Within r2SCAN, P3 S1 Se2 Y6 in C2/m, #12 is found to have a ΔEf of -2.08 eV/atom.
SrPa2N4 in Cmcm was studied in r2SCAN + spin-orbit coupling, where its VB spin splitting equals 0.00 meV, its linear spin-splitting coefficient for holes equals 0.00 eV Å, its CB spin splitting equals 0.00 meV and its conduction-band spin-splitting coefficient α equals 0.00 eV Å.
As3 Co4 Sb1 in Pm, #6 was studied in r2SCAN, where its shortest Co–As bond length equals 2.36 Å and its shortest Co–Sb bond length equals 2.51 Å.
Within r2SCAN+U, Ba1 Eu2 Ni1 O5 in Immm, #71 is found to have a net magnetization of 0.00 Bohr magnetons per atom.
Within r2SCAN, Ba1 Br2 O6 in C2/c, #15 is found to have a C44 of 20.4 GPa, a C55 of 18.1 GPa, a C66 of 22.0 GPa, a C15 of 4.3 GPa, a C25 of -6.4 GPa and a C35 of 5.2 GPa.
Al1 O6 Sb1 V1 in P4_2nm, #102 was studied in HSE06, where its calculated Eg (direct) equals 3.35 eV and its calculated SOC-corrected band gap equals 3.10 eV.
Within r2SCAN, Ag2 F6 Rh1 in P4_2/mnm, #136 is found to have a ρλ along the worst axis of 134 ×10⁻¹⁶ Ω m² and a current spin polarisation P of -100 %.
Ba3PtGa2 in C2/c was studied in r2SCAN, where its ρλ along the worst axis equals 94.4 ×10⁻¹⁶ Ω m².
Ga1 La1 Zn3 in I4mm, #107 was studied in r2SCAN, where its average Bader charge of La equals 1.49 e, its average Bader charge of Zn equals -0.30 e and its average Bader charge of Ga equals -0.59 e.
Within r2SCAN, Ag8 As4 Ba1 in I4/m, #87 is found to have an unsigned quadrupole coupling constant (QCC) of As of 42.7 MHz and a highest zero-field quadrupole resonance frequency of the As nuclei of 21.6 MHz.
Cu4 Si2 Zr1 in P4_2/mnm, #136 was studied in HSE06, where its calculated energy gap equals 0.00 eV.
Ga1 Mg1 Sc1 in P6_3/mmc, #194 was studied in r2SCAN, where its L* value equals 74, its a* coordinate in CIELAB color space equals 6, its CIE b* equals 7 and its CIELAB chroma C* equals 9.
Within r2SCAN, La7 Zn1 in Fm-3m, #225 is found to have an average Bader charge of La of 0.18 e and an average Bader charge of Zn of -1.23 e.
Ra3 S2 Se1 in P-3m1, #164 was studied in r2SCAN+rVV10 shifted to the HSE06 gap, where its E_onset (direct absorption, α = 1/μm) equals 3.21 eV, its calculated onset energy in excess of the band gap Eg equals 0.06 eV, its E_onset (direct absorption, α = 10/μm) equals 3.68 eV, its absorption coefficient at 589 nm from direct transitions equals 0.00 per μm and its ideal solar cell efficiency η (thickness L = 0.5 μm, direct absorption) equals 2.7 %.
Ge1 Ni2 Si1 Y1 in I4mm, #107 was studied in r2SCAN, where its hyperbolic bandwidth equals 0.00 eV and its average interband ε₂ between 800 and 2500 nm equals 26.
Ga2 Mg3 Zn1 in Ibam, #72 was studied in r2SCAN, where its real part ε1 of the complex permittivity for 633 nm light equals 0.97 and its imaginary permittivity ε″ at 633 nm equals 53.
Al1 H6 Na3 in Fm-3m, #225 was studied in r2SCAN shifted to the HSE06 gap, where its E_onset (direct absorption, α = 10/μm) equals 5.81 eV, its absorption coefficient at 589 nm from direct transitions equals 0.00 per μm and its ideal solar cell efficiency η (thickness L = 0.5 μm, direct absorption) equals 0.0 %.
BiTa3(PO4)6 in R3 was studied in r2SCAN, where its Bi-site Vzz equals 2.06 ×10²¹ V/m², its asymmetry parameter of the electric field gradient at Bi equals 0.00, its unsigned quadrupole coupling constant (QCC) of Bi equals 21.0 MHz and its highest zero-field quadrupole resonance frequency of the Bi nuclei equals 3.50 MHz.
As2 Ni7 Sb2 V1 in I4/mmm, #139 was studied in r2SCAN, where its mean V spin moment together with the spin it induces in its surroundings equals 0.75 Bohr magnetons.
Within r2SCAN, Si1 V3 Zr2 in P6_3/mmc, #194 is found to have an unscreened Drude plasma energy of 2.30 eV, a lowest plasmon frequency of 18.06 eV, a plasmonic FOM (−Re ε/Im ε) at 633 nm of 0.07, an αs (opaque sample) of 40 %, a fraction of daylight transmitted by a 10-nm-thick film of 22 % and an average interband ε₂ between 800 and 2500 nm of 52.
Within r2SCAN+rVV10, cubic double perovskite Cs2AgSbI6 is found to have a highest zero-field quadrupole resonance frequency of the I nuclei of 251 MHz.
ScSnF7 in P21 was studied in r2SCAN, where its C46 equals 8.6 GPa.
Al2 Cu3 Zr1 in P6/mmm, #191 was studied in r2SCAN, where its Zr-site Vzz equals 5.02 ×10²¹ V/m², its asymmetry parameter of the electric field gradient at Zr equals 0.00, its unsigned quadrupole coupling constant (QCC) of Zr equals 21.4 MHz, its highest zero-field quadrupole resonance frequency of the Zr nuclei equals 6.41 MHz, its Cu-site Vzz equals 3.08 ×10²¹ V/m² and its asymmetry parameter of the electric field gradient at Cu equals 0.05.
Ca1 Co1 F6 Ni1 in P4_2nm, #102 was studied in r2SCAN+U, where its magnetic moment at the Ni site equals -1.75 Bohr magnetons and its magnetic moment at the Co site equals 2.65 Bohr magnetons.